Computed values

RPBE//rev-vdW-DF2 gives the reaction CH3CH2CH2C* → CH3CH2CHC* + H* on Ru(10-15) an activation barrier from the adsorbed reactant of 0.46 eV.